Crystal	Symmetry	Case	Functional	Remark	Energy of formation [eV per atom]
tetragonal Al3Ir3Ni2Ti2	P4mm	-	r2SCAN	-	-0.86
monoclinic AsBIn2P2	Cm	-	HSE06	-	-0.10
tetragonal CoTaTi2	I4/mmm	-	PET-OMat-S (machine-learned potential)	-	-0.14
hexagonal C2MgZr3	P6_3/mmc	-	PET-OMat-S (machine-learned potential)	-	-0.67
monoclinic Lu2NiO6Zn	C2/m	-	r2SCAN	doubtful: it includes the strain energy of another functional's geometry	-2.50
monoclinic AsCu3Te4	Pm	-	r2SCAN-L	doubtful: it includes the strain energy of another functional's geometry	-0.01
orthorhombic MoNb6Ni5	Immm	-	MACE-MPA-0 (machine-learned potential)	-	-0.08
monoclinic MgO2Zn	Pm	-	r2SCAN	-	-2.30
MoMnFeAl	F-43m	-	HSE06	-	0.42
tetragonal O6RuSnSr2	P4/mmm	-	PBEsol	-	-2.07
monoclinic In3S6Sb	P2_1/m	-	PBEsol	-	-0.50
NaHf2N3	P-3m1	-	r2SCAN	-	-1.76
tetragonal Ge2UZn2	I4/mmm	-	LDA	doubtful: it includes the strain energy of another functional's geometry	-0.03
tetragonal Al3MoSc2Ti2	I-4m2	-	r2SCAN	-	-0.38
monoclinic Co3Ge4Pt	C2/m	-	PBEsol	-	-0.30
tetragonal AsIn3P2	I-4m2	-	PBEsol	-	-0.20
hexagonal AsKNaRb	P6_3mc	-	vdW-DF2	doubtful: it includes the strain energy of another functional's geometry	-0.47
rhombohedral CoCsS2	R3m	-	RPA@PBEsol	doubtful: it includes the strain energy of another functional's geometry	-0.74
Hf3Ga5	Pmmm	-	PBEsol	-	-0.48
Ba4CoCuSi6	Fmm2	-	SevenNet-0 (machine-learned potential)	-	-0.45
hexagonal HfN2Zr	P-6m2	-	LDA	doubtful: it includes the strain energy of another functional's geometry	-2.35
monoclinic S4Sn3Te4Ti	C2	-	HSE06	doubtful: it includes the strain energy of another functional's geometry	-0.42
tetragonal GeO8Si2Zr	I-42m	-	LDA	doubtful: it includes the strain energy of another functional's geometry	-2.65
hexagonal RuSeTeTi6	P-6	-	r2SCAN	-	-0.60
monoclinic Li2PS2SbSe2	Pm	-	HSE06	doubtful: it includes the strain energy of another functional's geometry	-0.62
trigonal Al2MgO6Sn	P-3m1	-	rev-vdW-DF2	-	-2.61
tetragonal Al5RhTa	P4/mmm	-	SOGGA	-	-0.40
trigonal Al3Cu2Pt	P-3m1	-	LDA	-	-0.48
rhombohedral CGeSi8	R3m	-	r2SCAN+SOC	-	0.20
monoclinic Au2CuLa2	C2/m	-	PBEsol	-	-0.61
CH7P7Se4	Pc	-	rVV10	-	0.13
Lu2Co3NiSi4	Ibam	Ibam order with 50% unlike pairs	PBEsol	-	-0.87